First-principles data

Task: estimate the r2SCAN+rVV10 result for a single Pt adatom on Au(111) under 3% of biaxial compression.
Answer: shortest interatomic distance to Au at the equilibrium adsorption site (lowest in energy) 2.60 Å, h_ad at the global-minimum site (zero at the clean surface's outermost atom) 1.87 Å, Bader charge at the most stable site -0.13 e, magnitude of the Hirshfeld atomic spin population N↑ − N↓ of the adatom at the minimum-energy site 0.00 μB and energy of the hcp hollow relative to the fcc hollow 0.061 eV